First-principles data

monoclinic C6H11I3N2O [P21/c, No. 14], pressure: 2 GPa
functional: HSE06
computed energy gap: 2.98 eV

AlVO4 [I41/amd]
functional: HSE06
computed energy gap: 4.48 eV

triclinic AuKSe2O8 [P-1, No. 2]
functional: PBEsol
computed energy gap: 2.14 eV

Fe4RhGa5 [P4/mmm]
functional: rSCAN
computed energy gap: 0.00 eV

tetragonal MgC4O4 [I41/amd, No. 141]
functional: r2SCAN
computed energy gap: 3.99 eV

orthorhombic BiCd2PSe6 [Cmc21, No. 36]
functional: r2SCAN
computed energy gap: 1.06 eV

monoclinic NbCuO3 [C2/m, No. 12], [001] axis strained uniaxially by +1.5%
functional: PBEsol
computed energy gap: 1.14 eV
experiment: unstrained NbCuO3 (C2/m): band gap = 2.0 eV (approximate value)

B19 TiPd [Pmma], +0.5% uniaxial strain along [001]
functional: SOGGA
computed energy gap: 0.00 eV

cubic Zn4FeLu [F-43m, No. 216]
functional: HISS
computed energy gap: 0.00 eV

Rh, +2% biaxial strain parallel to (110), zero out-of-plane strain
functional: HSE06
computed energy gap: 0.00 eV
experiment: unstrained Rh (Fm-3m): band gap = 0 eV (a metal, no gap)

tetragonal In [I4/mmm, No. 139], +3% strain along [001], no Poisson relaxation
functional: r2SCAN
computed energy gap: 0.00 eV
experiment: unstrained In (I4/mmm): band gap = 0 eV (a metal, no gap)

rhombohedral ordered YTe0.5S0.5 [R3m, No. 160]
functional: HSE03
computed energy gap: 0.00 eV

B3 ZnO, under +3.38% shear between [110] and [001]
functional: HSE06
computed energy gap: 2.35 eV
experiment: unstrained ZnO (zinc blende, F-43m): band gap = 3.27 eV

tetragonal PdMn2Hf3 [P4/mmm, No. 123], ε_biax = -1% in the (110) plane
functional: r2SCAN
computed energy gap: 0.00 eV

monoclinic BiCs4AsO5 [Cm, No. 8], lattice parameters set to Cs4BiSbO5 values
functional: HSE06
computed energy gap: 3.58 eV

NbAl6 [C2/m], +1.6% uniaxial strain along [001], other dimensions held
functional: HSE06
computed energy gap: 0.00 eV

monoclinic Ni3Co5Fe2 [C2/m, No. 12]
functional: r2SCAN
computed energy gap: 0.00 eV

rhombohedral MnB2GeO6 [R-3, No. 148], alternating spin-up and spin-down (0001) planes
functional: HSE06
computed energy gap: 5.17 eV

tetragonal DyCd3 [I4/mmm, No. 139], [110] axis strained uniaxially by -2.4%
functional: PBEsol
computed energy gap: 0.00 eV

tetragonal ordered Sn0.5Ge0.5Se2 [P-42c, No. 112]
functional: r²SCAN0
computed energy gap: 2.06 eV

rhombohedral CrS2 [R3m, No. 160]
functional: rev-vdW-DF2
computed energy gap: 0.53 eV

MoRu3Ni2 [Amm2]
functional: HISS
computed energy gap: 0.00 eV

monoclinic ordered CdS0.75Se0.25 [Pc, No. 7]
functional: r²SCAN0
computed energy gap: 2.90 eV

BaMn2Ge2 [I4/mmm], no spin
functional: PBEsol
computed energy gap: 0.00 eV